DFT results

At the HSE level, a Ti–O defect pair (Ti(Si)–O(i)) in 4H-silicon carbide (most favourable atomic arrangement for each defect charge) (remark: not checked against measurements) shows a shift of the defect formation energy on -1.5% hydrostatic volume change, q = -2, Fermi level pinned at the valence band maximum of 327 meV, a shift of the defect formation energy on +1.5% hydrostatic volume change, q = -2, Fermi level pinned at the valence band maximum of -318 meV, a formation energy at -2% (001) biaxial strain relative to the unstrained crystal, charge state -2, Fermi level at the valence band maximum of 627 meV, a formation energy at +2% (001) biaxial strain relative to the unstrained crystal, charge state -2, Fermi level at the valence band maximum of -983 meV, a formation energy at -1% strain under [100] uniaxial stress relative to the unstrained crystal, charge state -2, energetically most favourable orientation, Fermi level at the valence band maximum of 11 meV and a formation energy at +1% strain under [100] uniaxial stress relative to the unstrained crystal, charge state -2, energetically most favourable orientation, Fermi level at the valence band maximum of -237 meV.

At the HSE level, a Si–H defect pair (Si(Ge)–H(i)) in Ge (germanium) (most favourable atomic arrangement for each defect charge) shows a shift of the defect formation energy on -1.5% hydrostatic volume change, q = +1, Fermi level pinned at the valence band maximum of 64 meV, a shift of the defect formation energy on +1.5% hydrostatic volume change, q = +1, Fermi level pinned at the valence band maximum of -61 meV, a formation energy shift for q = +1 at EF = EV under -2% in-plane biaxial strain on (001), energetically preferred orientation of 208 meV, a formation energy shift for q = +1 at EF = EV under +2% in-plane biaxial strain on (001), energetically preferred orientation of 69 meV, a formation energy at -1% strain under [110] uniaxial stress relative to the unstrained crystal, charge state +1, energetically most favourable orientation, Fermi level at the valence band maximum of 79 meV and a formation energy at +1% strain under [110] uniaxial stress relative to the unstrained crystal, charge state +1, energetically most favourable orientation, Fermi level at the valence band maximum of 1 meV.